At the DFT (PBE) level, a (110)-cut slab of gallium(III) arsenide (about 8 Å thick) shows an electron affinity (EA) of 3.89 eV.
According to DFT (PBEsol), a (10-10) film of GaN (about 14 Å thick) has an a-axis length of 3.183 angstrom, a b lattice parameter of 5.185 angstrom, a ⟨d_NN⟩ of 1.902 angstrom and a vertical height h between the lowest and highest atoms of 11.91 angstrom.
According to DFT (PBE), the (100) LiFeF4 surface in #65 (9.7 Å film) (remark: not the ground state) has an E_surf of 1.31 J m-2.
At the SevenNet-l3i5 (machine-learned potential) level, Sn substituting for P in InAlPSb in R3m (1 in 7) shows an energy of substitution of 0.81 eV.
According to PBE+D3(BJ), MgZnO2 in #166 has a ΔH_f of -2.20 eV atom⁻¹.
At the DFT (PBE) level, a neutral Ga-on-P antisite (next to 4 Al) in Ga3Al2P2As3 in R3m (30-atom cell) shows an avg. 1NN radial relaxation around the defect (+ outward, − inward) of 0.069 angstrom and a largest atomic shift in the host crystal of 0.102 angstrom.
At the PET-OMAD-S (machine-learned potential) level, Ta4NbC5 in R-3m shows a G_Hill of 151.7 GPa, an E_Hill of 389.3 GPa, an elastic modulus C11 of 493.7 GPa, an elastic modulus C12 of 179.5 GPa, an elastic modulus C13 of 228.3 GPa and an elastic modulus C33 of 438.1 GPa.
Experiment gives bulk MgO (Fm-3m) a band gap of 7.8 eV (direct). At the DFT (PBEsol) level, the (110) magnesia surface in #225 (4.5 Å film) shows a calculated smallest valence-to-conduction band gap at the same k-point of 1.245 eV.
At the DFT (PBE) level, TiNb2MoN4 in P-3m1 shows a density of electronic states g(E) within roughly 0.4 eV on either side of the Fermi level of 0.383 states/eV per atom.
According to PET-OMat-S (machine-learned potential), FeNiTe2 in #164 has a G_Hill of 44.13 GPa, an E_Hill of 117.7 GPa, an elastic modulus C11 of 181.8 GPa, an elastic modulus C12 of 83.20 GPa, an elastic modulus C13 of 87.05 GPa and an elastic modulus C33 of 180.9 GPa.
At the PBEsol+D3(BJ) level, a two-dimensional crystal of Al2SeS in #156 (1 layer) shows a calculated VBM–CBM gap of 1.93 eV.
According to SevenNet-l3i5 (machine-learned potential), a two-dimensional crystal of α-stannous oxide in #129 (1 layer) (remark: doubtful: it includes the strain energy of another functional's geometry) has a ΔH_f of -1.26 eV atom⁻¹.
According to DFT (PBEsol), In_Ge in Cr3Si-type V3Ge (1 in 8) (remark: doubtful) has a density of electronic states g(E) within roughly 0.4 eV on either side of the Fermi level of 1.158 states/eV per atom.
According to DFT (PBEsol), Si2CGe in #160 has a density of electronic states g(E) within roughly 0.2 eV on either side of the Fermi level of 0.226 states/eV per atom and a mean Fermi speed of 6.886 10⁵ m/s.
According to DFT-LDA, Ta2AsP in #44 (remark: doubtful: it includes the strain energy of another functional's geometry) has a ΔH_f of -0.83 eV atom⁻¹.
According to DFT (PBEsol), BST50 in #225 has a ΔH_f of -3.24 eV atom⁻¹.
According to DFT (PBE), Zn4SiGe3N8 in #1 has a Si–neighbour distance averaged over the 4 closest atoms of 1.778 angstrom.
According to DFT (PBE), Ge7Si3 in #44 has a V/N of 22.8 Å³/atom.
According to DFT-LDA, In3AlSb4 in #8 (remark: doubtful: it includes the strain energy of another functional's geometry) has a ΔH_f of -0.07 eV atom⁻¹.
According to DFT (PBE), the (10-11) Li2AgGe surface in #166 (7.7 Å film) has a work function of 3.48 eV.
According to DFT (PBE), the (001) Ta4C5 surface in #87 (8.8 Å film) has an E_surf of 1.46 J m-2.
According to PBE+D3(BJ), Hf_Zr in ZrMoS3Te in #156 (1 in 4) (remark: doubtful) has a density of electronic states g(E) within roughly 0.4 eV on either side of the Fermi level of 0.452 states/eV per atom.
According to PET-MAD-S 1.6 (machine-learned potential), the (11-20) Ti2CN surface in #166 (7.5 Å film) has an E_surf of 3.59 J m-2.
At the DFT (PBE) level, B_C in Hf4C3N in #221 (1 in 12) shows an a-axis length of 4.629 angstrom, an average distance from the dopant site to its 6 nearest neighbors of 2.339 angstrom and a lattice volume change on a per-atom basis of 0.656 %.